Calculated properties

trigonal ZrPt<sub>2</sub>S<sub>2</sub>Te<sub>4</sub> in P3m1, #156 (+0.75% (0001) biaxial strain) was studied in r2SCAN+rVV10+SOC, where its mean density of states in a window of roughly ±0.2 eV centred on E<sub>F</sub> equals 0.422 states/eV per atom, its strain energy E<sub>s</sub> equals 1.142 meV/atom and its average in-plane stress (tensile positive) equals 0.942 GPa.
Within GGA-PBEsol, B2 CoGa in Pm-3m (+4.5% shear strain between [001] and [110]) is found to have a mean density of states in a window of roughly ±0.2 eV centred on E<sub>F</sub> of 0.702 states/eV per atom, a Fermi-surface average of v<sub>F</sub> of 2.654 10⁵ m/s, a strain energy E<sub>s</sub> of 9.170 meV/atom and a shear stress component of 5.669 GPa.
orthorhombic CaAgZnAl<sub>2</sub> in Imm2, #44 was studied in HSE, where its mean density of states in a window of roughly ±0.2 eV centred on E<sub>F</sub> equals 0.373 states/eV per atom.
trigonal Al<sub>2</sub>B<sub>2</sub>P<sub>3</sub>As in P3m1, #156 (+1.5% shear deformation between [0001] and [11-20]) was studied in DFT-LDA, where its mean density of states in a window of roughly ±0.2 eV centred on E<sub>F</sub> equals 0.078 states/eV per atom, its strain energy E<sub>s</sub> equals 0.489 meV/atom and its shear stress component equals 0.656 GPa.
Within GGA-PBEsol, Sr2Ag3In in Cm (at 1 GPa) is found to have a mean density of states in a window of roughly ±0.2 eV centred on E<sub>F</sub> of 0.589 states/eV per atom.
rhombohedral TiZr<sub>4</sub> in R-3m, #166 was studied in HSE, where its mean density of states in a window of roughly ±0.2 eV centred on E<sub>F</sub> equals 1.459 states/eV per atom.
Within MS2, tetragonal WNi<sub>3</sub> in I4/mmm, #139 (pressurized to 5 GPa) is found to have a mean density of states in a window of roughly ±0.2 eV centred on E<sub>F</sub> of 0.663 states/eV per atom and a Fermi-surface average of v<sub>F</sub> of 3.132 10⁵ m/s.
Within LAK, tetragonal Ti<sub>4</sub>NiCu in P4/mmm, #123 is found to have a mean density of states in a window of roughly ±0.2 eV centred on E<sub>F</sub> of 0.626 states/eV per atom.
orthorhombic Ca<sub>2</sub>AuCu in Amm2, #38 was studied in OFR2, where its mean density of states in a window of roughly ±0.2 eV centred on E<sub>F</sub> equals 0.540 states/eV per atom and its Fermi-surface average of v<sub>F</sub> equals 5.177 10⁵ m/s.
Within r²SCAN, orthorhombic Ti<sub>3</sub>InC in Cmmm, #65 is found to have a mean density of states in a window of roughly ±0.2 eV centred on E<sub>F</sub> of 0.546 states/eV per atom.
Within r²SCAN, tetragonal cobalt disilicide (CoSi<sub>2</sub>) in P4/mmm, #123 is found to have a mean density of states in a window of roughly ±0.2 eV centred on E<sub>F</sub> of 0.415 states/eV per atom, a Fermi-surface average of v<sub>F</sub> of 3.739 10⁵ m/s, a spin polarisation in the vicinity of the Fermi level of -62.24 % and a largest single-site spin moment (m<sub>max</sub>) of 0.518 μB.
MgYPt2 in Fm-3m was studied in vdW-DF-C09, where its mean density of states in a window of roughly ±0.2 eV centred on E<sub>F</sub> equals 0.468 states/eV per atom and its Fermi-surface average of v<sub>F</sub> equals 7.652 10⁵ m/s.
NaCl-type scandium monoselenide (-2% (001) biaxial strain) was studied in LAK, where its mean density of states in a window of roughly ±0.2 eV centred on E<sub>F</sub> equals 0.597 states/eV per atom, its Fermi-surface average of v<sub>F</sub> equals 6.651 10⁵ m/s, its strain energy E<sub>s</sub> equals 14.10 meV/atom and its average in-plane stress (tensile positive) equals -4.994 GPa.
cubic SrCaPtCu in F-43m, #216 was studied in LAK, where its mean density of states in a window of roughly ±0.2 eV centred on E<sub>F</sub> equals 0.530 states/eV per atom and its Fermi-surface average of v<sub>F</sub> equals 5.994 10⁵ m/s.
Within DFT-LDA, BaAg2Si2 in I4/mmm (+2% biaxial strain in the (110) plane) is found to have a mean density of states in a window of roughly ±0.2 eV centred on E<sub>F</sub> of 0.351 states/eV per atom, a strain energy E<sub>s</sub> of 7.479 meV/atom and an average in-plane stress (tensile positive) of 2.895 GPa.
Within r²SCAN, MoRhAl in Imm2 (on the lattice of MoRhCu) is found to have a mean density of states in a window of roughly ±0.2 eV centred on E<sub>F</sub> of 0.594 states/eV per atom, a Fermi-surface average of v<sub>F</sub> of 4.230 10⁵ m/s, a Drude plasma energy ħω_p averaged over directions of 5.068 eV and a bulk resistivity × MFP, directional mean of 9.676 10⁻¹⁶ Ω m².